Calculated properties

- post-reaction complex for the gas-phase ligand metathesis TiF₄ + Si₂H₆ → TiHF₃ + SiH₃SiH₂F, singlet spin state: ωB97X-D3(BJ) Si-F distance (bond that the reaction forms) 1.66 Å, Si-F Mayer bond order (bond that the reaction forms) 0.86
- gaseous SiF(NH3), name: amminefluorosilicon: ωB97X-D3(BJ) Si-F distance 1.662 Å, Si-N distance 2.093 Å, F-Si-N angle 87 degrees
- third transition state in the aqueous cleavage of the Si-F bond of Si(OH)F2-F by water, 3 further explicit waters, in pure water, associative path; at this point: Si-F breaks: B3LYP-D4/C-PCM Si-F distance (bond to the leaving group) 2.329 Å, magnitude of the imaginary frequency 156 cm-1
- second transition state in the aqueous cleavage of the Si-F bond of Si(OSiH3)3-F (a cluster model of fluorinated SiO2) by H3PO4, 3 further explicit waters, etchant at 1 mol/L, associative path; at this point: Si-F breaks and H transfer: B3LYP-D4/C-PCM Si-F distance (bond to the leaving group) 2.096 Å, magnitude of the imaginary frequency 169 cm-1
- intermediate in the aqueous cleavage of the Si-F bond of Si(SiH3)3-F (a cluster model of silicon after a halogen's etch) by H3PO4, 3 further explicit waters, etchant at 1 mol/L, associative path; at this point: adduct: B3LYP-D4/C-PCM Si-F distance (bond to the leaving group) 1.717 Å, Si-O distance (new bond) 2.419 Å, angle between the new bond and the bond to the leaving group 175 degrees
- reaction of MoO₂F₂ with Si₂H₆ to form MoO₂(SiH₃)F and SiH₃F in the gas phase: ωB97X-D3(BJ) Si-F distance (new bond in the second product) 1.61 Å, Si-F Mayer bond order (new bond in the second product) 1.06, Hirshfeld charge on the Si in the second product 0.43 e
- gas-phase ligand-exchange TS for HfF₄ + SiH₂Cl₂ → HfClF₃ + SiH₂ClF, S = 0 pathway: ωB97X-D3(BJ) Si-F distance (forming bond) 1.80 Å, Si-F Mayer bond order (forming bond) 0.61
- gaseous SiF2(OH), name: difluoro(hydroxo)silicon: ωB97X-D3(BJ) Si-F distance (center to ligand) 1.590 Å, Si-O distance 1.632 Å, F-Si-F angle 107 degrees, smallest F-Si-O angle 106 degrees, largest F-Si-O angle 111 degrees
- intermediate in the aqueous cleavage of the Si-F bond of SiH(SiH3)2-F (a cluster model of silicon after a halogen's etch) by acid hydrolysis with H3O⁺, 3 further explicit waters, etchant at 1 mol/L, associative path; at this point: adduct: B3LYP-D4/C-PCM Si-F distance (bond to the leaving group) 1.732 Å, Si-O distance (new bond) 2.341 Å, angle between the new bond and the bond to the leaving group 175 degrees
- gaseous SiF2(OH)2, name: difluorodihydroxysilane: ωB97X-D3(BJ) Si-F distance (center to ligand) 1.580 Å, Si-O distance (center to ligand) 1.621 Å, F-Si-F angle 106 degrees, smallest F-Si-O angle 107 degrees, largest F-Si-O angle 112 degrees, O-Si-O angle 110 degrees
- the intermediate in the aqueous cleavage of the Si-F bond of Si(OSiH3)(OH)2-F (a cluster model of fluorinated SiO2) by OH⁻, 3 further explicit waters, etchant at 1 mol/L, associative path; at this point: adduct: B3LYP-D4/C-PCM Si-F distance (bond to the leaving group) 1.719 Å
- first intermediate in the aqueous cleavage of the Si-F bond of Si(OH)2F-F by water, 3 further explicit waters, in pure water, associative path; at this point: adduct: B3LYP-D4/C-PCM Si-F distance (bond to the leaving group) 1.634 Å
- the second transition state in the aqueous cleavage of the Si-F bond of SiH2(SiH3)-F (a cluster model of silicon after a halogen's etch) by acid hydrolysis with H3O⁺, 3 further explicit waters, etchant at 1 mol/L, associative path; at this point: Si-F breaks and H transfer: B3LYP-D4/C-PCM Si-F distance (bond to the leaving group) 2.101 Å, magnitude of the imaginary frequency 194 cm-1
- gaseous SiF4(NH2Me): PBE0-D3(BJ) Si-F distance (centre to ligand) 1.601 Å, Si-N distance (centre to ligand) 2.049 Å, intrinsic atomic orbital charge on the central Si 2.03 e, Bader charge on the central Si 3.33 e
- gaseous SiF3(OEt)⁺, doublet, cation of: ethoxytrifluorosilane: ωB97X-D3(BJ) Si-F distance (center to ligand) 1.554 Å, Si-O distance 1.729 Å, smallest F-Si-F angle 113 degrees, largest F-Si-F angle 114 degrees, smallest F-Si-O angle 104 degrees, largest F-Si-O angle 105 degrees
- second transition state in the aqueous cleavage of the Si-F bond of SiH(SiH3)2-F (a cluster model of silicon after a halogen's etch) by acid hydrolysis with H3O⁺, 3 further explicit waters, etchant at 1 mol/L, associative path; at this point: Si-F breaks and 2 H transfers: B3LYP-D4/C-PCM Si-F distance (bond to the leaving group) 2.307 Å, magnitude of the imaginary frequency 156 cm-1
- reaction of RuOF₄ with Si₂H₆ to form RuO(SiH₃)F₃ and SiH₃F in the gas phase: ωB97X-D3(BJ) Si-F distance (new bond in the second product) 1.61 Å, Si-F Mayer bond order (new bond in the second product) 1.06, Hirshfeld charge on the Si in the second product 0.43 e
- complex formed between MoF₆ and Si(NH₂)(OSiH₃)₃ in the gas phase before they react to yield Mo(NH₂)F₅ and SiF(OSiH₃)₃, singlet; second reactant: a molecular model of an amino group on oxide; surface modeled: silicon oxynitride: ωB97X-D3(BJ) Si-F distance (bond that the reaction forms) 2.77 Å, Si-F Mayer bond order (bond that the reaction forms) 0.03
- gaseous SiF4(NH3): PBE0-D3(BJ) Si-F distance (centre to ligand) 1.599 Å, Si-N distance (centre to ligand) 2.069 Å, intrinsic atomic orbital charge on the central Si 2.05 e, Bader charge on the central Si 3.34 e
- gaseous SiF3(SMe): PBE0-D3(BJ) Si-F distance (centre to ligand) 1.572 Å, Si-S distance (centre to ligand) 2.080 Å, intrinsic atomic orbital charge on the central Si 1.81 e, Bader charge on the central Si 3.19 e
- transition state in the aqueous cleavage of the Si-F bond of Si(SiH3)3-F (a cluster model of silicon after a halogen's etch) by water (helped by H3PO4), 3 further explicit waters, etchant at 1 mol/L, direct path with no adduct; at this point: Si-O forms, Si-F breaks and 4 H transfers: B3LYP-D4/C-PCM Si-F distance (bond to the leaving group) 2.137 Å, magnitude of the imaginary frequency 580 cm-1, Si-O distance (forming bond) 1.847 Å, angle between the forming bond and the bond to the leaving group 176 degrees
- third transition state in the aqueous cleavage of the Si-F bond of Si(OH)2F-F by acid hydrolysis with H3O⁺, 3 further explicit waters, etchant at 1 mol/L, associative path; at this point: Si-F breaks and H transfer: B3LYP-D4/C-PCM Si-F distance (bond to the leaving group) 2.255 Å, magnitude of the imaginary frequency 229 cm-1
- gaseous SiF3(OAc), name: (acetato)trifluorosilane: ωB97X-D3(BJ) Si-F distance (center to ligand) 1.570 Å, shortest Si-O distance (center to ligand) 1.642 Å, longest Si-O distance (center to ligand) 2.825 Å, smallest F-Si-F angle 108 degrees, largest F-Si-F angle 110 degrees, smallest F-Si-O angle 84 degrees
- intermediate in the aqueous cleavage of the Si-F bond of Si(OSiH3)3-F (a cluster model of fluorinated SiO2) by H3PO4, 3 further explicit waters, etchant at 1 mol/L, associative path; at this point: adduct: B3LYP-D4/C-PCM Si-F distance (bond to the leaving group) 1.747 Å